First-principles data

amorphous In-Zn-O with In:Zn = 1:3, Zn atom (bonded to 4 O; 2.57 Å from the defect) at an O vacancy (charge 0; the missing O was bonded to 4 Zn; nearest metals Zn at 1.2 Å, Zn at 1.5 Å, Zn at 2.6 Å, Zn at 3.0 Å and Zn at 3.0 Å)
functional: HSE06 on r²SCAN geometries
remark: such values missed their lab check; a learned potential made the glass; it may ionize in a larger cell; includes a lasting rearrangement of the glass
zinc-67 quadrupolar coupling C_Q: 23.6 MHz

amorphous InGaZnO_x (In/Ga/Zn molar ratio 2/3/1), Zn atom (bonded to 4 O at 1.91 to 1.97 Å), defect-free, quenched sample 7
functional: DFT (r2SCAN)
remark: such values missed their lab check; a learned potential made the glass; the sign means little, as η is near 1
zinc-67 quadrupolar coupling C_Q: 15.6 MHz
asymmetry parameter of the nuclear quadrupole interaction: 0.92

amorphous In-Zn oxide (In:Zn = 2:1), Zn atom (bonded to 4 O; to 5 O without the defect; 2.44 Å from the defect) at an O vacancy (charge 0; the missing O was bonded to 1 In and 2 Zn; nearest metals Zn at 1.7 Å, In at 1.8 Å, Zn at 2.4 Å, In at 3.5 Å and In at 3.5 Å)
functional: DFT (r2SCAN)
remark: such values missed their lab check; a learned potential made the glass; includes a lasting rearrangement of the glass; the sign means little, as η is near 1
zinc-67 quadrupolar coupling C_Q: 24.2 MHz
asymmetry parameter of the nuclear quadrupole interaction: 0.95

amorphous InGaZnO_x (In/Ga/Zn molar ratio 3/1/2), Zn atom (bonded to 4 O; 2.72 Å from the defect) at an O vacancy (charge 0; the missing O was bonded to 2 In, 1 Ga and 1 Zn; nearest metals In at 1.7 Å, Ga at 1.8 Å, In at 2.7 Å, Zn at 2.7 Å and Ga at 3.6 Å)
functional: LAK on r²SCAN geometries
remark: such values missed their lab check; a learned potential made the glass
zinc-67 quadrupolar coupling C_Q: -23.2 MHz

amorphous Ga-Zn oxide (Ga:Zn = 1:1), Zn atom (bonded to 4 O; 3.15 Å from the defect) at interstitial H (charge -1; as H on metal; nearest metals Zn at 1.7 Å, Ga at 1.8 Å, Zn at 3.1 Å, Zn at 3.2 Å and Ga at 3.2 Å)
functional: DFT (r2SCAN)
remark: such values missed their lab check; a learned potential made the glass; usually not the lowest form at this charge; the sign means little, as η is near 1
zinc-67 quadrupolar coupling C_Q: 24.8 MHz
asymmetry parameter of the nuclear quadrupole interaction: 0.91

amorphous Ga-Zn-O with Ga:Zn = 1:5, Zn atom (bonded to 4 O at 1.98 to 2.08 Å), defect-free, quenched sample 6
functional: DFT (r2SCAN)
remark: such values missed their lab check; a learned potential made the glass
zinc-67 quadrupolar coupling C_Q: -13.8 MHz
asymmetry parameter of the nuclear quadrupole interaction: 0.44

amorphous In-Zn-O with In:Zn = 1:5, Zn atom (bonded to 4 O at 1.91 to 2.05 Å) (the higher in coupling of 2 such), defect-free, quenched sample 4
functional: DFT (r2SCAN)
remark: such values missed their lab check; a learned potential made the glass
zinc-67 quadrupolar coupling C_Q: 23.1 MHz
asymmetry parameter of the nuclear quadrupole interaction: 0.75

amorphous InGaZnO_x (In/Ga/Zn molar ratio 2/1/2), Zn atom (bonded to 5 O; 3.09 Å from the defect) at an O vacancy with one H 2.1 Å away (charge -1; as H on metal; the missing O was bonded to 3 In and 1 Zn; the metals nearest to the vacant site are Zn at 1.7 Å, In at 1.7 Å, In at 2.1 Å, In at 2.6 Å and Zn at 3.6 Å)
functional: LAK on r²SCAN geometries
remark: such values missed their lab check; a learned potential made the glass; it may ionize in a larger cell; metals trap two of the electrons, and in HSE06 such forms are almost never as stable as charge +1; the sign means little, as η is near 1
zinc-67 quadrupolar coupling C_Q: 19.5 MHz